Calculated properties

Fe on B's site in cubic BAs [F-43m] (neutral, 1 unpaired electron, 1e20 defects/cm³) was studied in r2SCAN + T-matrix and Boltzmann transport (remark: this method missed its lab check; leaves out scattering by the defect's spin or reorientation; rough, as its spin state depends on the k-points), where its average phonon-defect scattering rate at 1.5 THz equals 220 ns⁻¹, its average phonon-defect scattering rate at 2 THz equals 380 ns⁻¹, its average phonon-defect scattering rate at 3 THz equals 60 ns⁻¹, its average phonon-defect scattering rate at 4 THz equals 130 ns⁻¹, its average phonon-defect scattering rate at 6 THz equals 79 ns⁻¹ and its average phonon-defect scattering rate at 8 THz equals 61 ns⁻¹.